Simulation summary

AlCpI2 adsorbed on Al/Co-terminated CoAl(110) / optB88-vdW//rev-vdW-DF2 (remark: the same calculation in rev-vdW-DF2 missed its lab check on binding energies; a bond is so stretched that an adsorbate may be little more than its pieces; close to its periodic image, so may depend on the cell's size) / harmonic free energy of adsorption at 10 Pa (200 °C): -2.41 eV / harmonic free energy of adsorption at 10 Pa (300 °C): -2.09 eV / harmonic free energy of adsorption at 10 Pa (400 °C): -1.77 eV
zinc-blende AlAs (F-43m), interstitial B, charge +1, no free-carrier scattering, 1e20 defects/cm³ / PBEsol (partly with r2SCAN force constants) + T-matrix and Boltzmann transport (remark: the same calculation in r2SCAN missed its lab check on dopants that give free carriers; the defect's scattering is probably a little low; from a small supercell, whose images affect the defect strongly; rough, as a distortion around the defect is nearly unstable; rough, as it relaxed to another structure than r2SCAN's; that move may be an artifact of one k-point) / lattice thermal conductivity at 200 K: 35.2 W/(m K) / lattice thermal conductivity at 400 K: 21.7 W/(m K) / lattice thermal conductivity at 600 K: 15.7 W/(m K)
the gas-phase dissociative ionization e⁻ + TiEtCl3 → TiCl3⁺ + C2H5 + 2 e⁻ / CCSD(T)//ωB97X-D3(BJ) (remark: not checked against measurements; some of this molecule's thresholds have a large triples correction) / thermochemical threshold energy at 0 K: 11.16 eV
ordered Si<sub>0.5</sub>Ge<sub>0.5</sub> (F-43m), silicon recoil atom, 4-fold coordinated by Ge, 144 atoms in the cell, 0 K, knock-on direction ≈3° from [111] and 3° from an outward bond vector, Ge atom 2.4 Å ahead and 0.1 Å off that line, one run with recoil energy 15.7 eV / RPBE on r2SCAN geometries (remark: not checked against measurements) / potential energy over the perfect crystal's (at the trajectory's highest frame): 11.86 eV
GaP (F-43m), Mn on Ga's site at the P core of the 30° Shockley partial, Burgers vector 1/6⟨112⟩, line along ⟨110⟩, glide plane (111), core structure: glide set, with its core atoms paired along the line, one defect per 15.4 Å of line / DFT-r2SCAN (remark: this method missed its lab check in Si) / binding energy to the dislocation (positive if they attract, charge 0): 0.77 eV
Ba-alloyed SrTiO<sub>3</sub> perovskite with 3 Ba on the Sr sublattice per 4 formula units, lowest arrangement found, (111) film at -2% biaxial strain, space group Pm, pseudocubic axes a ≤ b ≤ c / DFT (LDA) (remark: not checked against measurements; functionals disagree on how polar it is; for one orientation of the dopants; the cell is polar, so this may be a frozen ferroelectric's response; omits the quantum motion that keeps real SrTiO3 non-polar; includes local shifts around the defects) / ionic polarization from formal charges: 8.4 μC/cm²
Hf<sub>3</sub>Si<sub>2</sub> (P4/mbm) / optB88-vdW//rev-vdW-DF2 (remark: not checked against measurements) / harmonic free energy of formation at 200 °C: -0.709 eV/atom / harmonic free energy of formation at 300 °C: -0.705 eV/atom / harmonic free energy of formation at 400 °C: -0.702 eV/atom
Au (Fm-3m), Zn on Au's site / DFT-r2SCAN / relaxation volume (216-site supercell): -3.5 Å³ / distance from the defect atom to the nearest Au atom: 2.87 Å / Bader charge of the Zn defect atom: 0.73 e